* C3 N1 Zr6 in C2, monoclinic: PET-OMat-S (machine-learned potential) volume per atom 15.5 Å3/atom